crystal	symmetry	functional	remark	mixing energy relative to MgAl₂Se₄ and MgAl₂S₄ in the I-42m structure [meV per atom]
MgAl2Se3S	Cm	SCAN	doubtful: it includes the strain energy of another functional's geometry	4.158